DFT results

Crystal	Symmetry	System	Functional	Remark	Result
Nb_Ta defect at the (11$\bar{2}$0) 180° domain wall in R3c LiTaO$_{3}$	-	on the Y wall with the defect in charge state 0 at (0.5, 0.5, 0.5) of the paraelectric parent's rhombohedral cell, one defect every 81 Å² of wall	r²SCAN+rVV10	not checked against measurements	barrier to the wall stepping through the defect in the more favorable direction 0.151 eV; activation energy of the single wall step that crosses the defect, taken in the harder direction 0.151 eV; overall energy barrier for the domain wall to pass the defect, easier direction 0.183 eV; highest overall energy barrier for domain-wall motion past the defect in the harder direction 0.183 eV; energy barrier for moving the defect-free domain wall over the same wall area 0.130 eV
anatase TiO2	I41/amd	Cu on Ti's site, charge -2, spin 1/2, about C2v symmetry, nucleus: Cu with 6 O at 1.95 to 2.32 Å, part of the defect and with the most spin	DD-PBE0 on HSE06 geometries	transition-metal guests' couplings missed their lab check; much of the isotropic part may be the PAW potential's error; the orbital term is left out, and may be large	⁶³Cu isotropic hyperfine constant -241 MHz
CHCHC on Rh(111)	-	-	rev-vdW-DF2	-	d(C_ads–Rh_surf), shortest 1.94 Å; largest C-C bond length inside the adsorbate 1.44 Å; d_C–H of the adsorbed species 1.10 Å
initially adsorbate-free (10$\bar{1}$0) face of β-Si$_{3}$N$_{4}$ following replacement of nitrogen by oxygen (2 N out and 3 O in per event, 4.5 events/nm²)	-	reaction 2 N(surface) + 3 H2O(g) → 3 O(surface) + 2 NH3(g), 1.32 nm² surface cell	HSE06//r²SCAN+rVV10	not checked against measurements; a rebuilt layer, which a real surface needn't reach; the slab may be too thin	mean reaction energy between zero coverage and this coverage -6.36 eV; average ΔE of reaction over the coverage range from 3.0 per nm² to the present coverage -6.85 eV
conversion of PO* to O* + P* on a δ-Ni$_{2}$Si(100) slab terminated by its Ni layer (bulk axes b < a < c)	-	-	r²SCAN+rVV10//rev-vdW-DF2	not checked against measurements; the surface itself rearranges	surface reaction energy ΔE, each adsorbate in its own cell -0.61 eV
pristine (110) facet of InP	-	reaction H2S(g) → SH* + H* (dissociative adsorption; SH goes to the In atom and H to the P atom) at two top atoms that surface each other across a trough (bare In and bare P), 1.47 nm² supercell	r²SCAN+rVV10	-	ΔZPE (adsorbed reactants → transition state) -0.09 eV; zero-point energy correction to the transition-state energy relative to the separated reactants -0.03 eV; ZPE(adsorbed pre-reaction complex) − ZPE(separated reactants) 0.06 eV; zero-point correction to the reaction energy (from the separated reactants to the product) 0.05 eV
gas-phase bond fission of CrO$_{2}$Cl yielding CrOCl + O	-	-	CCSD(T)//ωB97X-D3(BJ)	not checked against measurements; some of this molecule's thresholds have a large triples correction; spin-contaminated	bond strength (BDE, 0 K) 4.77 eV
alpha-quartz SiO$_{2}$	P3$_{2}$21, no. 154	vacancy–Mg complex (V$_{\mathrm{O}}$–Mg$_{\mathrm{Si}}$), charge -1, spin 1/2, about C1 symmetry, nucleus: Si with 3 O at 1.61 to 1.62 Å, with the most spin	PBEsol on HSE06 geometries	the isotropic part lacks core polarization	²⁹Si isotropic hyperfine coupling constant -964 MHz; anisotropic ²⁹Si hyperfine constant b (A∥ = a + 2b) -50.2 MHz
a single Ir adatom on bare TiC(100)	-	-	r²SCAN+rVV10	this method missed its lab check on metal adatoms	adsorption energy referenced to the isolated gas-phase atom (negative if bound) -5.036 eV
amorphous In-Ga-Zn-O (In:Ga:Zn = 4:1:1)	-	In atom (neighbours O at 2.04, 2.05, 2.09, 2.13 and 2.21 Å; nearest metal Ga at 2.99 Å; 3.76 Å from the defect) at an O vacancy (charge +2; the missing O was bonded to 4 In; nearest metals In at 2.2 Å, In at 2.2 Å, In at 2.7 Å, In at 3.4 Å and In at 3.7 Å)	r²SCAN ΔSCF	not checked against measurements; a learned potential made the glass; includes a lasting rearrangement of the glass; without the cell's charged background, about 0.2 eV higher per unit of positive charge	In 3d core-level shift (CLS) from the mean In binding energy in the pristine film -0.64 eV
gas-phase bond fission of WO$_{2}$F yielding WO$_{2}$ + F	-	-	r²SCAN-D4//ωB97X-D3(BJ)	not checked against measurements	bond strength (BDE, 0 K) 6.36 eV
the aqueous conversion of [Zn(C4H4O6)(H2O)5] (octahedral, singlet, ligand bound by 1 carboxyl O, protonated at alcohol O ×2) to [Zn(C4H4O6)(H2O)4] (octahedral, singlet, ligand bound by 2 carboxyl O, protonated at alcohol O ×2)	-	balanced by liquid water; ligand, in any protonation state: L-tartrate	r²SCAN-D4/SMD//B3LYP-D4 with no outer waters	not checked against measurements	change in standard Gibbs free energy at 25 °C 4.3 kJ/mol
gaseous SiHClBr	-	name: bromochlorosilyl radical	ωB97X-D3(BJ)	-	harmonic vibrational frequency of mode 1 of 6 (ascending order) 150 cm^-1; harmonic vibrational frequency of mode 2 of 6 (ascending order) 437 cm^-1; harmonic vibrational frequency of mode 3 of 6 (ascending order) 568 cm^-1; harmonic vibrational frequency of mode 4 of 6 (ascending order) 649 cm^-1; harmonic vibrational frequency of mode 5 of 6 (ascending order) 749 cm^-1; harmonic vibrational frequency of mode 6 of 6 (ascending order) 2217 cm^-1
gas-phase reaction InMe2(OPh) → InMe2 + OPh	-	-	PBE0-D3(BJ)	-	In-O bond distance to the departing ligand in the reactant complex 2.039 Å; total Mayer-Wiberg bond order to the leaving ligand 0.65; reciprocal of the compliance constant of the bond that breaks 223 N/m; sum of Bader atomic charges over the leaving ligand in the reactant -0.73 e; electronic dissociation energy to frozen fragments 321 kJ/mol
Si(001)-(2×1) with all other surface sites capped by H	-	reaction SiHCl3(g) → SiHCl2* + Cl* (dissociative adsorption) at the two atoms of one dimer (bare Ge and bare Ge), 2.36 nm² surface cell	transition-state theory on RPBE//r²SCAN+rVV10	r2SCAN+rVV10 missed its lab check on barriers	log10 r (r in s⁻¹ per free site), from the gas phase at 1 Torr and 400 °C -4.4; log10 r (r in s⁻¹ per free site), from the gas phase at 1 Torr and 600 °C -3.1; log10 r (r in s⁻¹ per free site), from the gas phase at 1 Torr and 800 °C -2.3; log10 r (r in s⁻¹ per free site), from the gas phase at 1 Torr and 1000 °C -1.6
TiCl$_{4}$(ads) on Al$_{3}$Ti(110) with Al termination	-	-	optB88-vdW//rev-vdW-DF2	the same calculation in rev-vdW-DF2 missed its lab check	E$_{ads}$ (negative if bound) -2.37 eV; formation energy (reference species: Ti(s), HCl(g), H$_{2}$(g)) -7.43 eV
dissociative electron attachment to gas-phase GeOBr yielding GeBr⁻ + O	-	-	ωB97M-V//ωB97X-D3(BJ)	not checked against measurements	thermochemical threshold E$_{th}$(0 K) 2.66 eV
the reaction SiH2Cl* → SiHCl* + H* on Si-terminated C54-TiSi2(111)	-	-	RPBE//rev-vdW-DF2	not checked against measurements	surface reaction energy ΔE, each adsorbate in its own cell -0.25 eV
PtGe$_{2}$	Pnnm, no. 58	geometry optimized at the r²SCAN level, axis convention c < a < b	HSE06 + Boltzmann transport with a constant mean free path	the same calculation in r2SCAN missed its lab check	ordinary Hall effect (OHE) coefficient in a weak a-axis magnetic field at 295 K (negative for electrons) 8.48 ×10⁻¹⁰ m³/C; ordinary low-field Hall coefficient R$_{H}$ for B ∥ b at 295 K (negative for electrons) 2.71 ×10⁻¹⁰ m³/C; normal Hall coefficient at 295 K in a weak magnetic field parallel to c (negative for n-type conduction) 4.50 ×10⁻¹⁰ m³/C; ordinary Hall effect (OHE) coefficient averaged over orientations at 295 K (weak field, negative for electrons) 5.23 ×10⁻¹⁰ m³/C
gas-phase dissociation SnMeF2 → SnF2 + CH3	-	-	B2GP-PLYP-D3(BJ)//ωB97X-D3(BJ)	not checked against measurements	bond strength (BDE, 0 K) 0.67 eV
cyclo[CH(SiCl$_{2}$)CHCHCHCH]* on Si-terminated Mo$_{3}$Si(110)	-	-	RPBE//rev-vdW-DF2	the same calculation in rev-vdW-DF2 missed its lab check	formation energy relative to HCl(g), SiH$_{4}$(g), CH$_{4}$(g) and H$_{2}$(g) 4.74 eV
alpha-Al$_{2}$O$_{3}$	R$\bar{3}$c, no. 167	P at the Al position, charge -3, spin 1/2, about C1 symmetry, nucleus: O with 4 Al at 1.83 to 2.00 Å, 2.82 Å from the atom with the most spin	hybrid DFT (HSE06)	this charge is never the stable one	a$_{iso}$(¹⁷O) -55.6 MHz; ¹⁷O anisotropic HFCC A$_{aniso}$ (A∥ = A$_{iso}$ + 2A_aniso) -6.35 MHz; ¹⁷O NQCC 2.18 MHz; asymmetry of the EFG tensor 0.15; integrated spin magnetization in the atom's Voronoi volume 0.061 electrons; site-projected net spin of s character (PAW sphere) 0.006 electrons
zinc-blende GaAs	-	Mg interstitial, at the lowest point of the migration energy curve	DFT-PBEsol	a rival form or path lies close; the same calculation in r2SCAN missed its lab check	triply degenerate eigenvalue of the elastic dipole tensor (q = +2, E$_{F}$ = E$_{v}$, > 0 for dilatation of the crystal) 9.4 eV
aqueous Si–Si hydrolysis of the silicon model cluster Si(SiH$_{3}$)F$_{2}$–SiH$_{3}$	-	associative route in pure H₂O, 3 explicit waters in addition to the reactants	DLPNO-CCSD(T)/CBS//B3LYP-D4 plus ωB97M-V/SMD solvation	this method missed its lab check	effective activation Gibbs energy at 25 °C (maximum rise above the lowest preceding minimum, reactants included) 96.7 kJ/mol; common logarithm of the transition-state theory (TST) rate per bond per second in pure water at 25 °C -4.2
Al-terminated D513 Pd2Al3(0001) with a flat, clean surface	-	(Pd) subsurface layer 1.02 Å below the top layer as cut, p(1×1) cell	DFT (r2SCAN)	-	Δd$_{12}$/d$_{12}$ -14.7 %
bare AlN(10-10)	-	band of the Mo-O stretch of O bonded to Mo (one mode per cell) at the reacting site after the step MoO2Cl2 → MoO2Cl* + Cl*, cell area 0.9 nm²	rev-vdW-DF2	the product may have lower forms	mean internuclear distance r of the bonds taking part in the stretch 1.687 Å
gas-phase reaction CH3CH2SH + SiH(NH2)3 → H2 + Si(NH2)3(SCH2CH3)	-	second reactant: a molecular model of a hydride on nitride; surface modeled: silicon nitride	transition-state theory with Eckart tunneling on CCSD(T)//ωB97X-D3(BJ)	not checked against measurements	log10 of the high-pressure-limit rate constant (cm³ molecule⁻¹ s⁻¹) at 100 °C -38.0; log10 of the high-pressure-limit rate constant (cm³ molecule⁻¹ s⁻¹) at 200 °C -33.3; log10 of the high-pressure-limit rate constant (cm³ molecule⁻¹ s⁻¹) at 300 °C -30.2; log10 of the high-pressure-limit rate constant (cm³ molecule⁻¹ s⁻¹) at 400 °C -28.0
wurtzite GaN	P63mc	interstitial H next to interstitial N, charge +1, C1 symmetry, local vibrational mode: the 2nd highest of 7, a bend or wag of H across its bond to N	HSE06 at r²SCAN's lattice	-	harmonic wavenumber ν̃ 1543 cm^-1
NH$_{2}$ adsorbed on F-precovered Ir(111) with 7.8 F atoms per nm²	-	surface cell area 1.03 nm²	RPBE//rev-vdW-DF2	the same calculation in rev-vdW-DF2 missed its lab check on clean surfaces	E$_{f}$ (vs. NH$_{3}$(g), H$_{2}$(g)) -0.39 eV; ΔΔE_ads vs. clean surface (positive = weaker binding) -0.47 eV
one O atom filling a single Al vacancy 2.1 Å beneath the Al/Co-terminated (110) facet of CoAl	-	O displaced from the lattice site after relaxation	rev-vdW-DF2	this method missed its lab check on pure metals	reaction energy for substituting O for Al, consuming H$_{2}$O(g) and releasing H$_{2}$(g) and Al(s) 3.58 eV; E$_{seg}$ (vs. equivalent site 4.1 Å deep, negative when this site is preferred) -0.74 eV
amorphous In-Ga-Zn-O (In:Ga:Zn = 2:1:3)	-	Zn atom (bonded to 4 O; 2.44 Å from the defect) at an O vacancy holding one H (charge +1; as H on metal; the missing O was bonded to 2 In and 2 Zn; nearest metals In at 1.9 Å, Zn at 1.9 Å, In at 2.4 Å, Zn at 2.4 Å and Zn at 3.7 Å)	LAK on r²SCAN geometries	such values missed their lab check; a learned potential made the glass	⁶⁷Zn NQCC (C_Q) 19.8 MHz
gas-phase reaction GaCl3(C2H4) → GaCl3 + C2H4	-	-	CCSD(T)//PBE0-D3(BJ)	-	bond dissociation enthalpy, ΔH_298 41.0 kJ/mol